Computed values

| Compound | Space group | Case | Functional | Energy of formation [eV/atom] | expt. |
|---|---|---|---|---|---|
| PtSnSe4 | P2/m, #10 | no spin | r2SCAN+rVV10 | -0.46 | - |
| TiRu2P3 | R-3m | - | r2SCAN+rVV10 | -0.61 | - |
| Os2Si | C2/m, #12 | - | r²SCAN | -0.19 | - |
| LaFe3O6 | C2, #5 | - | r²SCAN | -2.12 | - |
| ordered BaHf0.5Ti0.5S3 | P2_1/c, #14 | - | r2SCAN+rVV10 | -2.04 | - |
| LiBeSb | F-43m, #216 | - | r²SCAN | -0.24 | - |
| Mg3B20 | R3m, #160 | - | r²SCAN | 0.00 | - |
| CoMo2F12 | P-1, #2 | - | r2SCAN+U+rVV10 | -2.56 | - |
| RhVS3 | Pna2_1, #33 | - | r2SCAN+rVV10 | -0.88 | - |
| MgNiAl5 | P2/m, #10 | - | r²SCAN | -0.21 | - |
| Sn2GeAs4 | C2/m, #12 | - | r2SCAN+rVV10 | -0.04 | - |
| FePt6Cu | Fm-3m | - | r²SCAN | -0.21 | - |
| ScW2 | Fd-3m, #227 | - | r²SCAN | 0.09 | - |
| TiPtCu2 | Pm, #6 | - | r²SCAN | -0.52 | - |
| LuAl3O6 | Iba2, #45 | - | r²SCAN | -3.37 | - |
| LaAu3C3 | C2/m, #12 | - | r²SCAN | -0.38 | - |
| GeO2 | C2/m | - | r²SCAN | -1.73 | GeO2 (phase not stated): formation enthalpy = -580 kJ/mol (298 K) |
| PdSi3 | Cmce, #64 | - | r²SCAN | 0.06 | - |
| In4C | I4/mmm | - | r²SCAN | 0.27 | - |
| Li7O2 | R-3m, #166 | - | r²SCAN | -1.23 | - |
| HfZr4C4 | P2/c, #13 | - | r²SCAN | -0.97 | - |
| Cu2SnPS4F | P21 | - | r2SCAN+rVV10 | -0.70 | - |
| NbCrPt5 | Pm, #6 | - | r²SCAN | -0.53 | - |
| AgAlO2 | I-4m2 | - | r²SCAN | -2.04 | - |
| LaScC2 | I-4, #82 | - | r2SCAN+rVV10 | -0.22 | - |
| scandium monoboride | R-3m, #166 | - | r²SCAN | -0.67 | - |
| CaSn(CO3)2 | P-1 | - | r²SCAN | -1.88 | - |
| BaCaPd2O5 | P-1, #2 | - | r²SCAN | -1.70 | - |
| Zr5B4 | P-6m2 | - | r²SCAN | -0.69 | - |
| Sn2OS3 | P-3 | - | r2SCAN+rVV10 | -0.81 | - |
| AlSnTaO6 | P4_2nm, #102 | - | r2SCAN+rVV10 | -2.79 | - |
| Cu3MoO6 | P2_1/c, #14 | - | r²SCAN | -1.26 | - |